formula  case  functional  remark  Ga(OH) height at 82.23 fs relative to its initial position [Å]  Ga(OH) height at 100.23 fs relative to its initial position [Å]  Ga(OH) height at 121.23 fs relative to its initial position [Å]  Ga(OH) height at 143.43 fs relative to its initial position [Å]  Ga(OH) height at 172.35 fs relative to its initial position [Å]  Ga(OH) height at 205.35 fs relative to its initial position [Å]
rearranged form of amorphous InGaZnO4 with OH  recoil ejection of Ga(OH) from the surface, T = 0 K, supercell area 1.16 nm², one trajectory following a 16.61 eV outward normal recoil of the whole Ga(OH) species, with its Ga atom 2.48 Å deeper than the topmost atom and 3 Ga–O bonds to the surface  r²SCAN molecular dynamics  may be off, as the trajectory didn't conserve energy well; a learned potential made the glass  3.53  4.01  4.53  5.00  5.52  6.00